We ran DFT-r2SCAN on Y$_5$Si$_2$ (P2$_1$/m) and found that its volume is 28 A^3/atom.
When LiMg$_5$Ni$_2$O$_8$ (Immm) is calculated with r2SCAN+U, the total magnetic moment per atom is 0.2 μB per atom.
We ran r2SCAN+rVV10 on GeIr2O7 (P21/c) and found that its volume is 10 A^3/atom.
We ran DFT-r2SCAN on NaTl3Lu2Mn2Sc2S10 (P3m1) and found that its volume is 23 A^3/atom.